Computed values

| compound | case | method | remark | thermochemical threshold energy at 0 K [eV] |
|---|---|---|---|---|
| the gas-phase dissociative ionization e⁻ + SiMe3F → SiMe3⁺ + F + 2 e⁻ | - | CCSD(T)//ωB97X-D3(BJ) | not checked against measurements | 13.15 |
| gas-phase dissociative electron attachment e⁻ + B(SMe)3 → B(SMe)2⁻ + SMe | - | PBE0-D3(BJ)//ωB97X-D3(BJ) | not checked against measurements | 3.29 |
| the gas-phase dissociative electron attachment e⁻ + EtNH2 → CH2NH2⁻ + CH3 | parent molecule: ethylamine | r2SCAN-D4//ωB97X-D3(BJ) | not checked against measurements | 3.85 |
| the gas-phase dissociative electron attachment e⁻ + PH2(NHMe) → PH(NHMe) + H⁻ | - | r2SCAN-D4//ωB97X-D3(BJ) | not checked against measurements | 2.36 |
| H-loss channel forming SiH(CF₃)⁻ in DEA to gaseous SiH₂(CF₃) | - | r2SCAN-D4//ωB97X-D3(BJ) | not checked against measurements | 1.09 |
| I-loss channel forming SnClI₂⁻ in DEA to gaseous SnClI₃ | - | ωB97M-V//ωB97X-D3(BJ) | not checked against measurements | -1.72 |
| the gas-phase dissociative ionization e⁻ + SnH3(SiH3) → SnH2(SiH3)⁺ + H + 2 e⁻ | - | PBE0-D3(BJ)//ωB97X-D3(BJ) | not checked against measurements | 10.22 |
| the gas-phase ion-pair formation e⁻ + Rh(EtCp)(CO)2 → Rh(CO)2⁺ + EtCp⁻ + e⁻ | - | B2GP-PLYP-D3(BJ)//ωB97X-D3(BJ) | not checked against measurements; a ground state's spin is unsure | 10.38 |
| the gas-phase dissociative ionization e⁻ + Hhfac → CF3C(OH)CC(O)CF3 + H⁺ + 2 e⁻ | parent molecule: hexafluoroacetylacetone (enol) | B2GP-PLYP-D3(BJ)//ωB97X-D3(BJ) | this method's mean absolute error is over its lab check's limit | 18.64 |
| the gas-phase dissociative electron attachment e⁻ + BH(NEtMe) → BH⁻ + NEtMe | - | CCSD(T)//ωB97X-D3(BJ) | not checked against measurements | 4.41 |
| the gas-phase dissociative electron attachment e⁻ + Ru(OH)2 → Ru(OH)⁻ + OH | - | CCSD(T)//ωB97X-D3(BJ) | not checked against measurements; a ground state's spin is unsure | 2.90 |
| gas-phase ion-pair formation e⁻ + HfMeF3 → HfF3⁺ + CH3⁻ + e⁻ | - | r2SCAN-D4//ωB97X-D3(BJ) | not checked against measurements | 11.42 |
| the gas-phase ion-pair formation e⁻ + SnFI2 → SnI2⁺ (rearranged) + F⁻ + e⁻ | - | PBE0-D3(BJ)//ωB97X-D3(BJ) | not checked against measurements | 8.51 |
| gas-phase ion-pair formation e⁻ + Hmmp → CH3OCH2C(CH3)OH⁺ + CH3⁻ + e⁻ | parent molecule: 1-methoxy-2-methyl-2-propanol | CCSD(T)//ωB97X-D3(BJ) | not checked against measurements | 9.57 |
| polar dissociation of an isolated CHF₂CN molecule to CHFCN⁺ and F⁻ by electron impact | parent molecule: difluoroacetonitrile | ωB97M-V//ωB97X-D3(BJ) | not checked against measurements | 11.00 |
| the gas-phase dissociative ionization e⁻ + AsClBr → AsCl⁺ + Br + 2 e⁻ | - | r2SCAN-D4//ωB97X-D3(BJ) | not checked against measurements | 11.78 |
| gas-phase dissociative electron attachment e⁻ + GeHMe3 → GeMe3 + H⁻ | - | PBE0-D3(BJ)//ωB97X-D3(BJ) | not checked against measurements | 2.91 |
| gas-phase dissociative ionization e⁻ + Ta(NtBu)(NEtMe)2 → Ta(NEtMe)2 + NtBu⁺ (rearranged) + 2 e⁻ | - | ωB97M-V//ωB97X-D3(BJ) | not checked against measurements | 11.82 |
| IrF₂ + F⁻ channel of DEA to gaseous IrF₃ | - | CCSD(T)//ωB97X-D3(BJ) | not checked against measurements | -0.27 |
| gas-phase dissociative ionization e⁻ + Ta(NtBu)H3 → Ta(NtBu)H2⁺ + H + 2 e⁻ | - | PBE0-D3(BJ)//ωB97X-D3(BJ) | not checked against measurements | 10.22 |
| dissociative ionization of gas-phase ClO₃ by electron impact to give ClO₂⁺ + O + 2e⁻ | - | PBE0-D3(BJ)//ωB97X-D3(BJ) | not checked against measurements | 12.32 |
| the gas-phase dissociative electron attachment e⁻ + ClO3F → ClO3 + F⁻ | - | CCSD(T)//ωB97X-D3(BJ) | not checked against measurements | -0.63 |
| Cl-loss channel forming FeCl₂⁻ in DEA to gaseous FeCl₃ | - | CCSD(T)//ωB97X-D3(BJ) | not checked against measurements | 0.48 |
| the gas-phase ion-pair formation e⁻ + TaCl2(NH2) → TaCl2⁺ + NH2⁻ + e⁻ | - | CCSD(T)//ωB97X-D3(BJ) | not checked against measurements; a ground state's spin is unsure | 11.49 |
| gas-phase dissociative ionization e⁻ + SiMe2(vinyl) → SiMe2⁺ + C2H3 + 2 e⁻ | - | r2SCAN-D4//ωB97X-D3(BJ) | not checked against measurements | 10.73 |
| the gas-phase dissociative ionization e⁻ + Ti(NH3) → Ti + NH3⁺ + 2 e⁻ | - | B2GP-PLYP-D3(BJ)//ωB97X-D3(BJ) | not checked against measurements; a ground state's spin is unsure | 10.66 |
| Si(NH₂)₃ + H⁻ channel of DEA to gaseous SiH(NH₂)₃ | - | ωB97M-V//ωB97X-D3(BJ) | not checked against measurements | 3.33 |
| gas-phase ion-pair formation e⁻ + TiCl3(NHMe) → TiCl3⁻ + NHMe⁺ (rearranged) + e⁻ | - | PBE0-D3(BJ)//ωB97X-D3(BJ) | not checked against measurements | 7.20 |
| gas-phase dissociative ionization e⁻ + GeMeF2 → GeMeF + F⁺ + 2 e⁻ | - | B2GP-PLYP-D3(BJ)//ωB97X-D3(BJ) | not checked against measurements | 21.25 |
| gas-phase dissociative electron attachment e⁻ + SnMeI → SnMe + I⁻ | - | r2SCAN-D4//ωB97X-D3(BJ) | not checked against measurements | -0.17 |
| gas-phase ion-pair formation e⁻ + YH(OEt)2 → YH(OEt)⁺ + OEt⁻ + e⁻ | - | ωB97M-V//ωB97X-D3(BJ) | not checked against measurements | 9.00 |
| AlCl + I⁻ channel of DEA to gaseous AlClI | - | PBE0-D3(BJ)//ωB97X-D3(BJ) | not checked against measurements | -1.21 |